Relaxed structures from a DFT study of Ge on Si's site near the interface of SiO2 on Si0.75Ge0.25(110) strained to Si

They can include metastable forms and reference structures, such as a clean host or a free molecule. Learned potentials proposed many of the starting structures, and made any amorphous part.

A periodic cell (Ge25H6O73Si127, charge -1, net moment 1 μB), relaxed in HSE06:
231
Lattice="10.8886 0 0 0 11.5491 0 -0.1192 0.8476 31.2664" pbc="T T T"
Si 1.507 4.106 0.587
Si 1.486 0.325 0.659
Si 7.916 2.17 0.673
Si 2.855 6.047 0.707
Si 7.95 6.084 0.651
Si 1.453 7.907 0.675
Si 2.717 9.885 0.739
Si 2.888 2.208 0.81
Si 8.047 9.942 0.822
Si 6.611 0.226 0.878
Si 6.667 4.142 0.865
Si 6.691 8.038 0.861
Si 10.875 0.302 2.526
Si 9.483 2.203 2.478
Si 0.001 4.121 2.475
Si 9.478 6.024 2.479
Ge -0.002 7.95 2.586
Si 9.522 9.926 2.628
Si 4.015 6.051 2.737
Si 3.975 9.905 2.721
Si 5.333 0.246 2.807
Si 4.037 2.18 2.813
Ge 5.389 4.125 2.838
Ge 5.381 7.996 2.816
Si 8.15 2.19 4.48
Si 1.271 4.162 4.5
Si 8.19 6.042 4.507
Si 1.222 0.265 4.553
Si 6.778 0.288 4.63
Si 2.652 6.044 4.621
Si 1.283 7.936 4.623
Ge 8.175 9.901 4.616
Ge 2.594 2.196 4.662
Si 6.853 4.128 4.677
Si 6.816 7.941 4.687
Ge 2.628 9.896 4.658
Si 10.844 0.239 6.519
Ge 9.464 2.169 6.49
Ge 10.861 4.152 6.506
Si 4.08 6.044 6.507
Si 9.489 6.089 6.468
Si 5.456 0.254 6.571
Ge 4.078 2.211 6.597
Si 5.468 4.148 6.567
Si 5.427 7.969 6.581
Si 10.854 7.974 6.558
Si 4.083 9.899 6.573
Si 9.511 9.887 6.59
Ge 8.117 6.066 8.424
Ge 1.348 0.272 8.471
Si 6.795 0.266 8.49
Si 2.704 2.226 8.536
Si 8.124 2.192 8.476
Si 1.336 4.109 8.478
Si 6.775 4.103 8.491
Ge 2.716 6.054 8.475
Si 1.339 8.005 8.473
Si 6.746 8.018 8.524
Si 2.741 9.877 8.503
Si 8.148 9.9 8.504
Si 9.502 2.193 10.388
Si -0.004 4.086 10.405
Si 4.091 6.097 10.426
Ge 9.563 6.072 10.388
Si 0.029 8.03 10.429
Si 9.53 9.908 10.404
Si -0.025 11.827 10.437
Ge 5.413 11.819 10.441
Si 4.02 2.206 10.459
Ge 5.42 4.128 10.454
Si 5.437 7.995 10.477
Si 4.047 9.866 10.456
Si 8.148 2.2 12.313
Si 1.334 4.11 12.336
Ge 2.691 6.074 12.346
Si 1.362 11.811 12.345
Si 2.692 2.193 12.384
Si 6.797 4.103 12.396
Ge 8.15 6.062 12.37
Si 1.319 8.031 12.392
Si 6.754 8 12.422
Si 2.724 9.903 12.401
Ge 8.175 9.906 12.377
Si 6.791 11.848 12.389
Ge 9.549 2.227 14.239
Si 4.079 2.181 14.284
Si 5.445 4.08 14.31
Si 0.031 4.165 14.279
Ge 4.126 6.078 14.317
Si 9.557 6.073 14.281
Si -0.012 7.992 14.333
Ge 0.037 11.786 14.336
Si 5.438 11.836 14.308
Si 5.448 8.048 14.383
Si 4.055 9.932 14.364
Si 9.505 9.874 14.364
Si 1.479 4.107 16.129
Si 2.797 2.175 16.235
Si 6.771 4.097 16.228
Si 2.745 6.043 16.248
Ge 8.108 6.063 16.17
Si 6.781 11.834 16.231
Ge 8.232 2.199 16.263
Ge 1.321 7.984 16.343
Si 2.73 9.931 16.336
Si 8.104 9.918 16.252
Si 1.375 11.857 16.319
Si 6.723 8.027 16.373
Si 0.216 4.204 18.048
Si 9.542 5.945 18.03
Si 4.137 2.18 18.173
Si 9.699 2.337 18.174
Si 5.469 4.102 18.181
Si 4.06 5.979 18.175
Si 10.681 7.983 18.235
Si 9.432 9.985 18.165
Si 5.469 11.794 18.172
Si 5.31 7.936 18.333
Si 4.033 9.961 18.315
Si 0 11.82 18.252
O 8.626 5.508 19.337
H 3.227 2.179 19.356
O 8.687 2.766 19.408
O 6.415 4.093 19.539
O 1.072 4.349 19.467
O 6.437 11.729 19.507
O 3.161 5.955 19.554
O 8.548 10.13 19.558
O 0.9 11.592 19.617
O 3.152 10.233 19.693
O 6.08 7.673 19.793
Si 7.982 4.138 19.909
Si 1.949 5.335 20.407
Si 7.422 10.867 20.441
Si 0.317 7.926 20.507
Si 1.827 10.634 20.535
O 1.069 6.56 20.983
O 1.107 9.261 20.979
H 9.899 7.949 21.189
Si 6.093 8.201 21.311
O 6.645 9.718 21.274
O 8.216 4.176 21.483
O 8.051 11.903 21.511
O 2.519 4.5 21.658
O 2.107 11.431 21.901
O 4.619 8.238 21.999
O 6.961 7.237 22.304
O 3.197 2.095 22.551
O 4.976 4.027 22.588
Si 3.388 3.689 22.719
Si 8.71 4.644 22.921
Si 7.652 0.819 23.003
O 6.615 2.044 23.016
O 9.163 6.205 22.999
Si 2.19 0.955 23.095
O 9.988 3.794 23.39
O 0.79 1.646 23.497
Si 8.078 7.305 23.49
Si 6.096 3.443 23.612
Si 4.429 8.334 23.602
O 8.382 8.899 23.659
O 6.903 11.16 23.739
O 8.98 1.153 23.838
O 7.386 4.393 23.84
O 3.188 9.27 23.982
Ge 10.239 2.273 24.178
O 2.935 4.023 24.248
O 4.087 6.865 24.209
O 5.797 8.903 24.268
Si 7.182 9.734 24.399
O 2.76 11.782 24.435
H 0.37 9.299 24.837
O 0.809 10.148 24.84
O 5.344 3.29 25.048
Si 2.413 10.291 24.968
O 7.83 6.87 25.053
Si 3.886 3.797 25.549
Si 3.581 6.702 25.742
O 10.18 2.55 25.893
O 1.981 6.966 25.855
O 7.579 9.984 25.942
O 10.276 7.166 26.148
O 3.972 5.235 26.293
Si 8.796 6.491 26.299
O 9.055 4.896 26.354
H 6.609 0.735 26.5
O 3.252 2.691 26.521
O 2.891 10.04 26.499
O 4.347 7.838 26.582
Si 0.794 7.055 26.946
Si 9.459 3.473 27.009
Si 6.757 10.917 26.995
O 5.324 10.247 27.211
Si 4.073 9.266 27.29
O 8.113 7.05 27.647
O 8.124 2.821 27.663
O 1.376 1.329 27.824
O 0.88 5.793 27.918
O 0.999 8.337 27.89
Si 2.649 2.306 27.957
O 10.453 3.647 28.272
O 7.498 10.914 28.426
O 9.876 12.05 28.587
O 2.17 3.66 28.706
O 9.688 9.455 28.734
O 3.747 1.522 28.849
O 3.846 8.878 28.846
Si 0.798 4.499 28.855
O 7.376 4.97 28.945
Si 7.445 3.374 29.029
Si 7.41 6.565 29.013
Si 0.549 12.141 28.995
O 5.922 2.87 29.108
O 5.901 7.148 29.094
Si 0.361 9.205 29.076
O 1.12 10.633 29.143
Si 8.934 10.837 29.111
Si 4.79 2.091 29.943
Si 4.75 7.991 29.866
O 8.292 2.932 30.344
O 8.296 6.998 30.308
O 0.675 1.338 30.423
O 0.577 4.893 30.401
O 0.492 8.529 30.531
O 3.765 6.992 30.671
O 8.821 10.917 30.709
O 5.503 0.932 30.806
O 3.968 3.066 30.931
O 5.503 9.002 30.87
H 3.541 10.754 30.865
H 5.577 5.026 31.012

A periodic cell (Ge49H12O146Si255), relaxed in HSE06:
462
Lattice="10.8886 11.5491 0 -10.8886 11.5491 0 -0.1192 0.8476 31.2664" pbc="T T T"
Si 1.506 4.1 0.559
Si -2.923 6.09 0.64
Si -9.391 11.877 0.646
Si 1.5 11.88 0.647
Si 1.523 15.66 0.577
Si -2.925 17.64 0.645
Si 2.857 6.044 0.688
Si 1.465 7.91 0.664
Si -8.159 9.889 0.729
Si 2.728 9.889 0.727
Si -2.958 13.724 0.667
Si 7.936 13.724 0.654
Si 2.871 17.601 0.696
Si 1.469 19.459 0.667
Si -2.829 9.948 0.812
Si 8.062 9.948 0.814
Si -7.992 13.76 0.799
Si 2.905 13.762 0.797
Si -4.182 8.043 0.851
Si 6.704 8.044 0.854
Si -4.264 11.781 0.875
Si 6.628 11.782 0.869
Si -4.205 15.697 0.859
Si 6.687 15.695 0.852
Si -0.001 0.31 2.519
Si -1.392 2.211 2.471
Si 0.015 4.131 2.464
Si -1.396 6.032 2.472
Si 0.001 11.861 2.521
Si -1.39 13.762 2.476
Si 0.018 15.681 2.47
Si -1.395 17.582 2.474
Ge 0.013 7.96 2.579
Si -1.351 9.934 2.619
Ge 0.014 19.508 2.58
Si -1.352 21.481 2.622
Si 4.023 6.054 2.721
Si -6.9 9.911 2.714
Si 3.989 9.912 2.711
Si 4.034 17.606 2.727
Ge -5.492 8.004 2.808
Ge 5.39 8.001 2.807
Si -5.546 11.804 2.801
Si 5.347 11.803 2.798
Si -6.84 13.738 2.805
Si 4.053 13.736 2.805
Ge -5.487 15.683 2.83
Ge 5.407 15.681 2.827
Si 1.282 4.168 4.493
Si -2.686 6.051 4.5
Si 8.16 13.749 4.472
Si -2.729 13.75 4.475
Si 1.285 15.718 4.497
Si -2.687 17.6 4.5
Si 2.665 6.054 4.609
Si 1.298 7.949 4.617
Ge -2.701 9.913 4.605
Ge 2.643 9.908 4.648
Ge 8.185 9.91 4.606
Si -9.655 11.824 4.55
Si -4.102 11.846 4.625
Si 1.234 11.824 4.551
Si 6.787 11.844 4.624
Si 2.668 17.603 4.611
Si 1.299 19.498 4.619
Si -4.059 7.953 4.681
Si 6.826 7.95 4.679
Ge -8.246 9.908 4.651
Ge -8.282 13.755 4.655
Ge 2.609 13.755 4.654
Si -4.029 15.687 4.672
Si 6.862 15.686 4.671
Si -0.039 0.245 6.514
Ge -1.423 2.171 6.483
Ge -0.022 4.155 6.497
Si 4.081 6.047 6.504
Si -1.391 6.094 6.466
Si -0.038 11.796 6.515
Ge -1.423 13.721 6.485
Ge -0.021 15.704 6.499
Si -1.391 17.643 6.466
Si 4.083 17.597 6.506
Si -5.454 7.976 6.574
Si -0.027 7.984 6.553
Si 5.434 7.975 6.574
Si -6.802 9.903 6.57
Si -1.375 9.893 6.583
Si 4.086 9.903 6.567
Si -5.428 11.811 6.565
Si 5.461 11.81 6.563
Ge -6.811 13.761 6.594
Ge 4.079 13.76 6.594
Si -5.419 15.699 6.56
Si 5.471 15.699 6.56
Si -0.027 19.532 6.554
Si -1.376 21.441 6.583
Ge -2.766 6.066 8.421
Ge -2.766 17.615 8.421
Si 1.336 4.11 8.479
Ge 2.717 6.055 8.471
Si -4.14 8.011 8.525
Si 1.338 8.001 8.474
Si 6.748 8.01 8.524
Si -8.148 9.876 8.502
Si -2.743 9.901 8.496
Si 2.74 9.876 8.498
Si 8.146 9.9 8.496
Ge -9.542 11.818 8.472
Si -4.096 11.818 8.49
Ge 1.348 11.819 8.472
Si 6.794 11.817 8.489
Si -2.764 13.741 8.47
Si 8.125 13.741 8.468
Si -8.187 13.773 8.533
Si 2.703 13.773 8.532
Si -4.114 15.653 8.493
Si 1.337 15.659 8.481
Si 6.776 15.653 8.493
Ge 2.718 17.604 8.473
Si 1.339 19.55 8.475
Si -1.398 2.189 10.389
Si -0.01 4.085 10.405
Ge -1.341 6.064 10.393
Si 4.079 6.088 10.425
Si 0.02 8.024 10.426
Si -1.375 9.902 10.409
Ge -5.484 11.815 10.442
Si -0.035 11.821 10.435
Ge 5.406 11.814 10.44
Si -1.398 13.737 10.391
Si -0.009 15.634 10.406
Ge -1.34 17.613 10.391
Si 4.08 17.638 10.427
Si 0.021 19.573 10.428
Si -1.374 21.451 10.409
Si -0.035 23.369 10.435
Si -5.457 7.989 10.478
Si 5.431 7.988 10.476
Si -6.853 9.861 10.468
Si 4.036 9.861 10.462
Si -6.878 13.751 10.463
Si 4.012 13.751 10.463
Ge -5.473 15.674 10.454
Ge 5.417 15.674 10.456
Si 1.321 4.101 12.344
Ge 2.678 6.066 12.346
Si -2.754 13.741 12.316
Si 8.135 13.742 12.314
Si 1.323 15.649 12.344
Ge 2.679 17.616 12.348
Ge -2.752 6.054 12.378
Si -4.142 7.994 12.432
Si 1.31 8.022 12.398
Si 6.747 7.992 12.429
Si -8.179 9.9 12.414
Ge -2.724 9.901 12.383
Si 2.71 9.899 12.404
Ge 8.164 9.899 12.382
Si -9.542 11.803 12.351
Si -4.111 11.836 12.396
Si 1.348 11.804 12.351
Si 6.779 11.836 12.394
Si -8.211 13.735 12.388
Si 2.68 13.734 12.388
Si -4.103 15.642 12.403
Si 6.786 15.643 12.406
Ge -2.75 17.602 12.375
Si 1.311 19.572 12.4
Ge -1.361 2.216 14.242
Ge -1.362 13.763 14.246
Si 0.013 4.154 14.287
Si -1.354 6.063 14.298
Ge 4.105 6.064 14.323
Si -0.025 7.978 14.343
Si -5.468 11.824 14.314
Ge 0.022 11.779 14.341
Si 5.424 11.825 14.312
Si -6.831 13.717 14.291
Si 4.061 13.718 14.291
Si -5.462 15.617 14.314
Si 5.427 15.619 14.319
Si 0.014 15.7 14.286
Si -1.349 17.611 14.293
Ge 4.105 17.615 14.326
Si -0.023 19.528 14.345
Ge 0.019 23.326 14.339
Si -5.458 8.035 14.39
Si 5.432 8.032 14.386
Si -6.854 9.919 14.382
Si -1.399 9.862 14.37
Si 4.039 9.918 14.365
Si -1.399 21.409 14.369
Si 1.462 4.097 16.141
Si 1.463 15.645 16.14
Ge -2.807 6.055 16.186
Si -4.127 11.823 16.24
Si 6.765 11.823 16.237
Si -8.11 13.714 16.244
Si 2.784 13.717 16.245
Si -4.14 15.634 16.239
Si 6.747 15.635 16.248
Ge -2.802 17.6 16.178
Si 2.731 6.034 16.256
Si -2.804 9.907 16.255
Si 2.714 9.919 16.34
Si 8.083 9.904 16.253
Si -9.531 11.846 16.325
Si 1.365 11.848 16.324
Ge -2.68 13.738 16.268
Ge 8.209 13.741 16.263
Si 2.73 17.582 16.259
Si -4.193 8.019 16.385
Ge 1.307 7.969 16.351
Si 6.702 8.011 16.378
Si -8.178 9.921 16.366
Ge 1.306 19.518 16.357
Si -1.364 5.938 18.041
Si -1.365 17.485 18.037
Si 0.198 4.196 18.06
Si 0.198 15.744 18.059
Si -1.211 2.328 18.173
Si 4.044 5.975 18.189
Si -0.226 7.976 18.24
Si -1.47 9.978 18.164
Si -5.434 11.789 18.191
Si 5.457 11.789 18.186
Si -6.77 13.721 18.186
Si 4.124 13.722 18.19
Si -1.207 13.874 18.177
Si -5.441 15.644 18.197
Si 5.456 15.647 18.214
Si 4.044 17.524 18.191
Si -0.228 19.522 18.246
Si -1.479 21.522 18.167
Si 5.295 7.931 18.349
Si 4.018 9.955 18.322
Si -0.013 11.812 18.256
Si -0.029 23.361 18.25
Si -5.605 7.938 18.358
Si -6.887 9.972 18.368
O -2.279 5.499 19.345
O -2.289 17.045 19.333
H -7.686 13.718 19.363
H 3.204 13.71 19.363
O -2.23 14.302 19.399
O 8.653 14.304 19.392
O 1.054 4.34 19.475
O -4.455 11.727 19.512
O 6.428 11.726 19.514
O -4.494 15.633 19.549
O 1.052 15.889 19.474
O 3.128 5.957 19.552
O -2.349 10.126 19.554
O 8.527 10.119 19.556
O -10.03 11.585 19.615
O 0.884 11.586 19.619
O 6.402 15.643 19.569
O 3.126 17.506 19.553
O 3.131 10.224 19.69
O -7.756 10.288 19.744
O -4.804 7.663 19.792
O 6.073 7.686 19.801
Si -2.913 4.127 19.927
Si -2.925 15.674 19.915
Si 1.925 5.334 20.418
Si -3.468 10.863 20.449
Si 1.927 16.876 20.419
Si 0.292 7.926 20.516
Si 1.812 10.63 20.542
Si 7.418 10.869 20.453
Si 0.299 19.47 20.522
Si -9.11 10.655 20.57
O 1.036 6.555 20.983
O 1.087 9.259 20.98
O 1.043 18.099 20.991
O 1.095 20.803 20.981
H -1.022 7.954 21.181
H -1.014 19.499 21.189
Si -4.778 8.185 21.316
Si 6.087 8.209 21.325
O -4.242 9.708 21.271
O 6.64 9.726 21.29
O -2.624 4.145 21.49
O -2.833 11.897 21.512
O 8.066 11.907 21.504
O -2.668 15.707 21.481
O 2.501 4.515 21.672
O 2.511 16.043 21.66
O 2.103 11.427 21.901
O -8.93 11.47 21.942
O -6.252 8.216 21.999
O 4.61 8.247 22.003
O -3.892 7.221 22.287
O -3.936 18.789 22.31
O 3.193 13.639 22.543
O -7.806 13.657 22.584
O -5.941 15.525 22.576
O 4.971 15.571 22.582
Si -7.536 15.24 22.739
Si 3.385 15.233 22.72
Si -2.159 4.613 22.941
Si -2.19 16.183 22.924
O -1.7 6.172 23.012
Si -3.232 12.353 23.01
Si 7.693 12.398 22.997
O -4.273 13.575 23.018
O 6.612 13.587 23.002
O -1.736 17.743 22.992
Si 2.187 12.503 23.095
Si -8.813 12.531 23.152
O -0.921 3.723 23.442
O -0.917 15.334 23.402
Si -2.784 7.286 23.485
O 0.784 13.195 23.484
Si -2.813 18.846 23.494
O 0.7 1.687 23.635
Si -6.444 8.33 23.603
Si 4.433 8.352 23.609
Si -4.807 14.973 23.604
Si 6.094 14.986 23.604
O -2.481 8.882 23.651
O -3.975 11.136 23.735
O -2.495 20.436 23.665
O -3.508 4.391 23.828
O 7.002 11.186 23.775
O -1.908 12.689 23.847
O 9.029 12.831 23.766
O -3.528 15.94 23.822
O -7.663 9.3 23.97
O 3.182 9.273 23.991
Si -0.683 2.296 24.173
O 4.115 6.879 24.221
O 5.802 8.95 24.25
Ge -0.651 13.813 24.182
O 2.934 15.565 24.249
O 4.079 18.416 24.206
O 2.938 4.06 24.268
O -5.063 8.873 24.262
Si -3.684 9.712 24.396
Si 7.209 9.739 24.41
O 2.755 11.785 24.435
O -8.208 11.784 24.459
H 0.399 20.745 24.823
O 0.805 21.611 24.83
H 0.356 9.312 24.884
O 0.804 10.157 24.851
O -3.042 6.866 25.049
Si -8.489 10.271 24.966
Si 2.408 10.296 24.976
O -5.547 14.829 25.045
O 5.345 14.83 25.041
O -3.059 18.41 25.055
Si 3.89 15.342 25.546
Si -6.992 15.359 25.558
Si 3.587 18.247 25.743
O -0.777 2.548 25.779
Si 3.61 6.71 25.753
O 2.008 6.962 25.871
O -3.292 9.969 25.94
O -0.699 14.09 25.897
O 1.987 18.514 25.858
O 7.581 9.957 25.964
O -0.591 7.165 26.143
O -0.605 18.71 26.144
O -1.816 4.896 26.341
O 4.009 5.245 26.306
Si -2.071 6.489 26.292
O 3.98 16.779 26.289
Si -2.085 18.034 26.296
O -1.824 16.44 26.351
O -7.999 10.026 26.496
O 2.891 10.045 26.506
H -4.258 12.277 26.482
H 6.646 12.28 26.497
O -7.626 14.249 26.525
O 3.258 14.239 26.523
O -6.531 7.831 26.581
O 4.37 7.855 26.588
Si 0.811 7.053 26.949
Si 0.799 18.602 26.946
Si -1.42 3.454 26.955
Si -4.12 10.91 26.981
Si 6.768 10.914 27.003
Si -1.42 15.018 27.007
O -5.558 10.248 27.192
O 5.322 10.274 27.225
Si -6.807 9.264 27.28
Si 4.08 9.28 27.294
O -2.752 7.048 27.642
O 8.143 14.368 27.645
O -2.761 18.595 27.647
O -2.756 14.371 27.663
O -9.497 12.872 27.82
O 1.388 12.876 27.827
O 0.883 5.796 27.931
O 1.009 8.338 27.892
O 0.886 17.341 27.921
O 1.004 19.882 27.893
Si -8.226 13.852 27.957
Si 2.658 13.856 27.959
O -0.392 3.608 28.198
O -0.429 15.192 28.274
O -3.387 10.912 28.419
O 7.504 10.912 28.438
O 9.887 12.048 28.578
O -1.006 12.052 28.58
O 2.186 3.655 28.714
O -1.196 9.455 28.732
O 2.177 15.207 28.715
O -1.194 21.001 28.74
Si 0.802 4.479 28.834
O -7.025 8.882 28.841
O -3.493 4.969 28.944
O 3.853 8.885 28.851
O -7.13 13.068 28.853
O 3.758 13.076 28.853
Si 0.804 16.046 28.853
Si -3.457 6.565 29.005
Si -10.329 12.138 28.987
Si 0.553 12.142 28.992
Si -3.431 14.926 29.027
Si 7.47 14.923 29.011
O -3.502 16.521 28.959
Si -3.465 18.117 29.012
O -4.965 7.151 29.094
Si 0.365 9.206 29.074
Si -1.951 10.839 29.1
Si 8.944 10.838 29.108
O -4.953 14.419 29.112
O 5.948 14.415 29.105
O -4.972 18.704 29.097
Si 0.368 20.752 29.076
O 1.128 22.179 29.149
O 1.123 10.634 29.153
Si -6.12 7.995 29.856
Si 4.761 7.996 29.86
Si -6.085 13.64 29.94
Si 4.809 13.644 29.936
O -2.573 6.999 30.304
O -2.582 14.482 30.344
O 8.319 14.484 30.332
O -2.578 18.554 30.308
O 0.558 4.855 30.387
O -10.208 12.887 30.417
O 0.674 12.89 30.423
O 0.583 16.441 30.402
O 0.492 8.53 30.532
O 0.5 20.077 30.534
O 3.778 6.991 30.666
O -2.06 10.926 30.701
O 8.843 10.927 30.711
O 3.784 18.545 30.668
O -5.373 12.482 30.81
O 5.516 12.483 30.806
O -5.374 9.006 30.869
O 5.507 9.004 30.875
H -7.327 10.759 30.862
H 3.559 10.76 30.86
O -6.901 14.616 30.935
O 3.996 14.622 30.933
H -5.302 16.581 31.012
H 5.59 16.584 31.006
